Computed values

## ScBi (No. 198)
PBEsol results
bulk modulus: 68 GPa

## CdHgSe2 (I-42d)
PBEsol results
bulk modulus: 52 GPa

## BaAgNaSe2 (No. 67), on the lattice of BaAgCuSe2
r2SCAN results
bulk modulus: 58 GPa

## LiIn2GaI4 (No. 10)
PBEsol results
bulk modulus: 19 GPa